[SevenNet-0+D3(BJ) (machine-learned potential)] C10H8BrNO2S (P-1) (remark: doubtful: it relaxed to a cell whose proportions differ from the given one's by over 8%; without LO-TO splitting): highest optical phonon frequency at Γ = 3296 cm-1
[PBEsol] tetragonal calcium plumbate (I4/mmm) (remark: without LO-TO splitting): highest optical phonon frequency at Γ = 667 cm-1
[LDA] trigonal KInBiH (P3m1) (remark: without LO-TO splitting): highest optical phonon frequency at Γ = 1396 cm-1
[PET-MAD-S 1.6+D3(BJ) (machine-learned potential)] tetragonal BaYSe₂Cl (P4/mmm) (remark: without LO-TO splitting): highest optical phonon frequency at Γ = 356 cm-1
[MACE-MPA-0 (machine-learned potential)] hexagonal MgY₂SnO₆ (P-6m2) (remark: without LO-TO splitting): highest optical phonon frequency at Γ = 665 cm-1
[PET-OMat-S (machine-learned potential)] rhombohedral Sc₄AgHg₂In (R-3m) (remark: without LO-TO splitting): highest optical phonon frequency at Γ = 189 cm-1
[MACE-MPA-0 (machine-learned potential)] orthorhombic V₃Fe₄Ga (Pmmm) (remark: without LO-TO splitting): highest optical phonon frequency at Γ = 293 cm-1
[r2SCAN+D3(BJ)] rhombohedral CH₆BF₄N₃ (R3m), at 1 GPa (remark: without LO-TO splitting): highest optical phonon frequency at Γ = 3640 cm-1
[MACE-MPA-0 (machine-learned potential)] tetragonal Rh₂Pt₂Ni₃Al₇ (P4/mmm) (remark: without LO-TO splitting): highest optical phonon frequency at Γ = 355 cm-1
[SevenNet-l3i5 (machine-learned potential)] orthorhombic Rh₂₁PdPt₂ (Immm) (remark: without LO-TO splitting): highest optical phonon frequency at Γ = 217 cm-1
[GFN1-xTB (tight binding)] trigonal Sn₅SiGe₆ (P3m1) (remark: without LO-TO splitting): highest optical phonon frequency at Γ = 279 cm-1
[r2SCAN+D3(BJ)] monoclinic C₄Te₆ (P2₁/c), at 4 GPa (remark: without LO-TO splitting): highest optical phonon frequency at Γ = 1425 cm-1
[HSE06] hexagonal Ti₄GaC₂Se (P-6m2) (remark: without LO-TO splitting): highest optical phonon frequency at Γ = 637 cm-1
[HSE06] tetragonal EuCu₂Ga₂ (P4/nmm) (remark: without LO-TO splitting): highest optical phonon frequency at Γ = 197 cm-1
[PBEsol] orthorhombic HfSn₂GeO₈ (Cmmm) (remark: without LO-TO splitting): highest optical phonon frequency at Γ = 778 cm-1
[PET-OMat-S (machine-learned potential)] rhombohedral In₅N₂As₃ (R3m) (remark: without LO-TO splitting): highest optical phonon frequency at Γ = 489 cm-1